Computed values

Q: What does r2SCAN give for orthorhombic SrCu3O4 (space group Cmmm, #65)?
A: The rms displacement along one axis at 298 K (Sr) is 0.087 Å, the rms displacement along one axis at 298 K (Cu) is 0.087 Å and the rms displacement along one axis at 298 K (O) is 0.100 Å.

Q: What does r2SCAN give for orthorhombic Bi6Cr2O15 (space group Ccc2, #37)?
A: The highest polar longitudinal frequency is 978 cm-1.

Task: estimate the HSE06 + SOC result for monoclinic TeSe5 (space group C2, #5).
Answer: undoped conductivity over relaxation time (900 K) 0.0043 ×10¹⁸ per Ω m s

Q: What does r2SCAN give for U2RuC2 (space group I4/mmm)?
A: The formation energy is -0.33 eV/atom.